First-principles data

PBE0 run on orthorhombic NaTaO3 in No. 62 (remark: without LO-TO splitting) finished: highest-frequency Γ mode without LO–TO splitting = 967 cm-1